Computed values

Q: What does PBEsol give for a neutral hydrogen interstitial defect in trigonal Cd<sub>2</sub>ZnSSe<sub>2</sub> [P3m1] (supercell size: 36 atoms, reference: pure elements)?
A: The formation enthalpy is 1.9 eV.